Computed values

Compound  Space group  Method  Remark  E$_{g}$ (PBE0) [eV]
Ba$_{3}$Mo$_{2}$O$_{9}$  No. 167  PBE0  -  4.98
dolomite-type MgCd(CO3)2  R-3  PBE0  -  6.55
potassium hexabromohafnate  No. 225  PBE0  -  4.94
Sr$_{2}$NdRuO$_{6}$  No. 12  PBE0  4f levels left out  3.23
YAg$_{3}$Cl$_{6}$  No. 148  PBE0  -  5.14
FeSi$_{8}$As$_{7}$S$_{8}$  No. 1  PBE0  -  1.51
RbKSiS$_{3}$  No. 12  PBE0  -  4.59
ordered CdSn$_{0.5}$Si$_{0.5}$P$_{2}$  No. 82  PBE0  -  2.58
K$_{2}$BaBr$_{6}$  No. 2  PBE0  -  3.74
Mg$_{2}$TeO$_{5}$  No. 15  PBE0  -  5.15
LaSb$_{3}$O$_{9}$  No. 11  PBE0  -  4.05